First-principles data

PBEsol on HSE06 geometries predicts that interstitial N next to interstitial N in wurtzite AlN [P63mc] (charge -1, spin 1/2, about C1 symmetry, nucleus: N with 1 N at 1.33 Å and 3 Al at 1.90 to 2.04 Å, part of the defect and with the most spin) has an isotropic part of the nitrogen-14 hyperfine tensor of 9.33 MHz, a ¹⁴N dipolar HFCC A_dip (A∥ = A_iso + 2A_dip) of 24.1 MHz, a quadrupolar coupling constant CQ for nitrogen-14 of -4.79 MHz and a site spin magnetisation (Voronoi-cell integration) of 0.413 electrons.